DFT results

- Co3Ag3Sb2 (space group P4mm), neutral Sb-site vacancy (VSb) (13-fold site), calculated in a cell of 32 atoms: DFT (PBEsol) average outward breathing displacement of the defect's nearest neighbours -0.063 Å, largest host-atom relaxation distance 0.222 Å